Computed values

RbIn₄ (I4/mmm)
functional: r2SCAN+rVV10, from the Fermi surface
average Drude plasma frequency: 4.52 eV